First-principles data

ωB97M-V//r²SCAN+rVV10 run on NH2 adsorbed on bare bixbyite Y2O3(111), coverage 0.52 per nm², intact (remark: not checked against measurements) finished: E_slab+ads − E_slab − E_ads,free = -1.01 eV
HSE06-D3//r²SCAN+rVV10 run on BCl₃ on clean monoclinic HfO₂(001), coverage 0.95 per nm², reacted: split into BCl2 (on Hf and O) and Cl (on Hf), 1 B-Cl bond opened (remark: not checked against measurements; the surface is metastable, as it has a lower form; other products may be lower) finished: reaction energy for chemisorption from the gas, with reaction at the surface (negative = exothermic) = -4.80 eV
r²SCAN ΔSCF run on amorphous In-Ga-Zn oxide (In:Ga:Zn = 1:1:4), Ga atom (with a share of the trapped electrons; neighbours O at 1.83, 1.90 and 1.95 Å; nearest metal Zn at 2.44 Å; 2.75 Å from the defect) at an O vacancy holding one H (charge -1; as H on metal; the missing O was bonded to 2 Ga and 1 Zn; nearest metals Ga at 1.8 Å, Zn at 1.9 Å, Ga at 2.7 Å, Ga at 3.1 Å and Ga at 3.4 Å) (remark: not checked against measurements; a learned potential made the glass; it may ionize in a larger cell; metals trap two of the electrons, and in HSE06 such forms are almost never as stable as charge +1; without the cell's charged background, about 0.2 eV higher per unit of positive charge) finished: Ga 2p core-level binding energy shift relative to the Ga average in the defect-free film = -1.00 eV
DFT (r2SCAN) run on diamond (C), interstitial Co diffusion, path: the lowest for long-range travel, charge 0 (remark: a rival form or path lies close; this method missed its lab check) finished: minimum eigenvalue of ΔPij = Pij(saddle) − ⟨Pij(ground state)⟩, averaged over orientations, P being the elastic dipole tensor (positive for expansion) = -26.1 eV, middle eigenvalue of ΔP = P_saddle − ⟨P_ground state⟩, with ⟨ ⟩ the average over orientations (positive for lattice expansion) = -2.9 eV, largest eigenvalue of ΔPij = Pij(saddle) − ⟨Pij(ground state)⟩ averaged over orientations (positive for lattice expansion) = 23.5 eV
RPBE ΔSCF on r²SCAN+rVV10 geometries run on bare W(110), O atom (bonded to C, and to W of the surface) of intact adsorbed tricarbonyl(2,3-dimethylbutadiene)ruthenium, coverage 0.88 per nm² (remark: its lab check passed, but had no case like this; at best metastable, as a reacted form is lower) finished: O 1s XPS peak position on a Fermi-referenced binding-energy scale calibrated with one measured line = 530.77 eV
r²SCAN-D4//ωB97X-D3(BJ) run on gaseous RhOF2, name: difluorooxorhodium finished: electronic spin-state splitting E_quartet − E_doublet = 0.37 eV
ωB97M-V/SMD//B3LYP-D4 run on intermediate in the aqueous cleavage of the Si-N bond of Si(OH)3-NHSiH3 (a cluster model of silicon nitride) by water (helped by HF), 3 further explicit waters, etchant at 1 mol/L, associative path; at this point: adduct finished: WBI(Si–N_leaving) = 0.42, central Si atomic charge (IAO) = 1.86 e, IAO atomic charge on the departing N atom = -0.94 e
ωB97M-V//ωB97X-D3(BJ) run on gas-phase dissociation AlMe2(OPh)⁻ → AlMe2⁻ + OPh (remark: not checked against measurements) finished: E_diss at 0 K = 3.63 eV
PBEsol (partly with r²SCAN force constants) + T-matrix and Boltzmann transport run on InAs, Si substitutional on In (SiIn), N_defect = 1e20 cm^-3, charge state +1, free-carrier scattering omitted (remark: the same calculation in r2SCAN missed its lab check on dopants that give free carriers; the defect's scattering is probably a little low; the host's gap nearly or wholly closes in this functional) finished: κph at T = 200 K = 22.2 W m-1 K-1, κph at T = 400 K = 11.0 W m-1 K-1, κph at T = 600 K = 7.02 W m-1 K-1
hybrid DFT (HSE06) run on ordered Hf₀.₅Zr₀.₅O₂ in No. 7, vacancy–vacancy complex (VO–VO), polar orthorhombic phase, Hf and Zr in alternate (001) planes, charge +1, spin 1/2, on the O site with 1 Hf and 2 Zr at a mean 2.11 Å and the O site with 2 Hf and 2 Zr at a mean 2.19 Å, about C1 symmetry, nucleus: Zr with 6 O at 2.10 to 2.21 Å, with the most spin (remark: the isotropic part is numerically unsure by about 3 MHz; the isotropic part lacks core polarization) finished: smallest-magnitude principal value of the ⁹¹Zr hyperfine tensor = -95.0 MHz, intermediate-magnitude principal value of the ⁹¹Zr hyperfine tensor = -98.0 MHz, ⁹¹Zr principal hyperfine coupling constant of largest magnitude = -140 MHz
a collision-limit estimate on ωB97M(2)//PBE0-D3(BJ) run on gas-phase reaction SbMe2(NEtMe) → SbMe2 + NEtMe (remark: not checked against measurements) finished: log10 of the upper limit to the high-pressure-limit rate constant (s⁻¹) at 200 °C = -5.5, log10 of the upper limit to the high-pressure-limit rate constant (s⁻¹) at 300 °C = -1.1, log10 of the upper limit to the high-pressure-limit rate constant (s⁻¹) at 400 °C = 1.9
DFT (r2SCAN) run on non-crystalline In–Ga–Zn oxide with [In]:[Ga]:[Zn] = 1:3:2, O atom (bonded to 1 In and 2 Ga; to 2 In and 2 Ga without the defect; 2.80 Å from the defect) at interstitial H (charge -1; as H on metal; nearest metals In at 1.7 Å, Zn at 1.9 Å, Ga at 2.3 Å, Ga at 2.9 Å and In at 3.3 Å) (remark: such values missed their lab check; a learned potential made the glass; usually not the lowest form at this charge) finished: C_Q (e²qQ/h) of ¹⁷O = 5.52 MHz, ηQ = 0.39
ωB97X-D3(BJ) run on transition state of the gas-phase silylation IrCp(CO)2 + SiH4 → Ir(SiH3)(CO)2 + CpH, step 2 of 2 along the singlet reaction coordinate finished: modulus of the imaginary frequency ω‡ = 790 cm^-1, additional inter-reactant Ir–H bond distance = 1.70 Å, Mayer bond index of the additional Ir–H bond joining the two reactants = 0.48, additional inter-reactant C–Si bond distance = 2.90 Å, Mayer bond index of the additional C–Si bond joining the two reactants = 0.13, Hirshfeld charge of the first reactant fragment = 0.07 e
HSE06 on r²SCAN geometries run on amorphous InGaZnO4 of low density (5.53 g/cm³), nearest metal to an H on metal at an O vacancy holding one H (charge -1; with two electrons trapped on metals) (remark: such values missed their lab check; a learned potential made the glass; some sites may ionize in a larger cell; some sites aren't minima in HSE06; some sites include a lasting rearrangement of the glass; most sites are probably less stable than at charge +1) finished: gallium-71 quadrupolar coupling magnitude C_Q averaged across 14 sites where the atom is gallium = 20.7 MHz, lowest gallium-71 quadrupolar coupling magnitude C_Q across 14 sites where the atom is gallium = 11.2 MHz, magnitude of the strongest ⁷¹Ga NMR quadrupolar coupling C_Q among 14 such Ga sites = 34.5 MHz, 1σ spread in the absolute ⁷¹Ga quadrupole coupling constant C_Q across 14 sites where the atom is Ga = 6.5 MHz
r²SCAN+rVV10//rev-vdW-DF2 run on SiH₃SiH₂_ads on molybdenum (321) (remark: the same calculation in rev-vdW-DF2 missed its lab check; an adsorbate has partly split; some starts fell apart, so it may be short-lived) finished: formation energy with SiH₄(g) and H₂(g) as reference states = -3.83 eV
RPBE on r²SCAN geometries run on TaSi₂ in No. 180, Co impurity, chemical potentials bounded by the elemental phases or spontaneous vacancy formation, competing compounds not considered (remark: the same calculation in r2SCAN missed its lab check; this route is in doubt) finished: activation energy for Ta-vacancy-mediated diffusion at equilibrium under Ta-rich conditions, referenced to the most stable site = 9.56 eV, equilibrium Ea for Ta-vacancy-assisted diffusion from the ground-state site, Si-rich = 6.50 eV
hybrid DFT (HSE06) run on Si, In–Ga complex (InSi–GaSi), lowest-energy structure taken separately for each charge finished: relaxation volume of the defect with charge 0 = 16.2 Å3, slope of the defect formation energy versus biaxial strain in the (001) plane (tensile positive) for charge state 0 = -124 meV/%, dE_f/dε for uniaxial stress ∥ [110] (ε > 0 in tension, q = 0, min. over orientations) = -105 meV/%, strain derivative of the defect formation energy for uniaxial stress along [110] (tensile strain positive), charge state 0, maximum over defect orientations = -12 meV/%
HSEsol run on β-Ga₂O₃, H–Mg complex (Hᵢ–Mg_Ga), lowest-energy structure taken separately for each charge (remark: not checked against measurements) finished: donor level (+1/0) above Ev = 0.41 eV, dε(+1/0)/dP, referenced to the VBM = -7 meV/GPa, d[EC − ε(+1/0)]/dP = 52 meV/GPa
r²SCAN-D4/SMD//B3LYP-D4 run on Si–Ge bond cleavage in SiF₃-GeH₃ (a cluster model of SiGe) by HF in aqueous solution, 3 additional explicit water molecules, 1 M etchant, associative mechanism (remark: this method missed its lab check; a lower path may exist; ωB97M-V's barriers for Ge and SiGe are far above those from measured etch rates) finished: ΔG‡ at 25 °C (maximum rise in G from the reactants or any prior minimum) = 77.9 kJ/mol, log10 of the reaction rate per bond in 1/s from the Eyring equation at 25 °C with 1 M etchant = -0.9
TASK run on amorphous SiO₂ layer capped with amorphous Hf₀.₅Zr₀.₅O₂, at interface 1 (remark: one small model of the interface; the same calculation in HSE06 missed its lab check) finished: valence band offset, EV(a-Hf₀.₅Zr₀.₅O₂) − EV(a-SiO₂) = 0.78 eV, CBO, CBM of a-SiO₂ minus CBM of a-Hf₀.₅Zr₀.₅O₂ = 2.72 eV
PBE0-D3(BJ)/SMD//B3LYP-D4 run on In–P bond cleavage in InCl₂(H₂O)-PH₂ (a cluster model of InP) by HBr in aqueous solution, 3 more waters included explicitly, 1 mol dm⁻³ etchant with its components already associated, metal first takes up the new ligand (remark: this method missed its lab check; the metal has fewer neighbors than in many solids, so may react far more easily than its film; the metal may hold too few waters; ωB97M-V's barriers on metals are below measured ones) finished: ΔG‡ at 25 °C (maximum rise in G from the reactants or any prior minimum) = 41.0 kJ/mol, base-10 logarithm of the per-bond Eyring rate in s⁻¹ at 25 °C and a pre-associated etchant concentration of 1 mol L⁻¹ = 5.6
LC-ωPBE-D3(BJ)/SMD//B3LYP-D4 run on reaction in water of the OH⁻ anion with the silicon nitride model compound Si(NH₂)₂(OH)-NHSiH₃ to break the Si–N bond, 3 additional explicit water molecules, 1 M etchant, associative mechanism (remark: this method missed its lab check; ωB97M-V's Si-N barriers are far below those from measured etch rates) finished: ΔG‡ at 25 °C (maximum rise in G from the reactants or any prior minimum) = 60.1 kJ/mol, log10 of the reaction rate per bond in 1/s from the Eyring equation at 25 °C with 1 M etchant = 2.3
DFT (r2SCAN) run on NiRhAs in No. 129, r2SCAN-relaxed structure finished: ⟨vF⟩ = 6.52 ×10⁵ m/s
ωB97M-V/SMD//B3LYP-D4 run on first intermediate of Ga–P bond scission in Ga(OH)₂(H₂O)-PH₂ (GaP cluster model) by HBr in water, 3 further explicit waters, etchant at 1 mol/L, its parts already together, a path on which the metal first binds the new group; at this point: with the bond whole and a new group other than water on the metal finished: WBI(Ga–P_leaving) = 0.95, central Ga atomic charge (IAO) = 0.89 e, IAO atomic charge on the departing P atom = -0.20 e, WBI of the newly formed Ga–Br bond = 0.85